DFT results

## (10-10)-oriented Fe2P-type BaCl2 surface, d_slab = 6.9 Å
MACE-MPA-0 (machine-learned potential) results
surface energy: 0.21 J/m²

## W (Im-3m), neutral H interstitial, 32-atom cell, from the pure elements
revTPSS results
remark: doubtful: it includes the strain energy of another functional's geometry
formation energy: 0.95 eV

## AsSbSeTe2 (R3m)
r2SCAN results
calculated band gap: 0.30 eV

## (001)-oriented rock-salt ScN surface (Fm-3m), d_slab = 11.3 Å
WC results
work function: 3.55 eV

## TiBiFeRuO6 (R3)
SevenNet-l3i5 (machine-learned potential) results
shear modulus (Hill average): 29.11 GPa
Young's modulus (Hill average): 81.46 GPa
elastic constant C11: 209.2 GPa
elastic constant C12: 132.6 GPa
elastic constant C13: 108.8 GPa
elastic constant C33: 141.0 GPa

## MgZn7O8 (P3m1), In substituting for Zn (site 7 of 7), 1 in 21
PBEsol results
lattice constant a: 3.257 Å
lattice constant c: 20.89 Å
mean distance from the doped site to its 4 nearest neighbours: 2.092 Å
change in volume per atom: 1.713 %

## L12 Ag3In, Ge substituting for In, 1 out of 8
PBEsol results
substitution energy: 0.63 eV

## (010)-oriented Al6P2As3Sb surface (Cm), d_slab = 12.1 Å
PBE results
calculated band gap: 1.38 eV

## W2S3Se (Pm), two-dimensional (2D) nanosheet, thickness 1 layer
PET-MAD-S 1.6+D3(BJ) (machine-learned potential) results
cleavage energy: 0.49 J/m²

## CdHgZn2S4 (P3m1), neutral Zn on the Cd site, 32-site supercell, all Δμ = 0 relative to the elemental phases
PBEsol results
formation energy: -0.42 eV

## InS (P63/mmc), two-dimensional (2D) nanosheet, 4 layers thick
r²SCAN+D4 results
electron affinity: 4.66 eV

## (110)-oriented MoGeSi surface (I4mm), d_slab = 7.0 Å
revPBE results
work function: 4.22 eV